[vdW-DF3-opt1] In2PbF4 in No. 139, ultrathin sheet, N = 2 layers: valence band maximum below the vacuum level = 5.0 eV